formula & space group & system & functional & remark & result \\
\hline
otherwise H-covered Si(111) & - & band of the Si-H stretch of SiH bonded to three Si (2 modes per cell) at the reacting site before the step SiH2Cl2(g) → SiHCl2* + H* (at two neighbouring top atoms (bare Si and bare Si)), 1.2 nm² cell & rev-vdW-DF2 & - & harmonic wavenumber (intensity-weighted mean) 2072 cm-1 \\
alpha-quartz SiO2 & P3221 & C on O's site next to C on O's site, charge -1, C1 symmetry, local vibrational mode: the 2nd highest of 2, shared by the defect's C and C, in a phonon gap & r2SCAN meta-GGA & its lab check passed, but had no case like this & harmonic wavenumber 946 cm-1; harmonic wavenumber (³⁰Si in place of ²⁸Si at a Si 1.80 Å from the defect's C) 942 cm-1 \\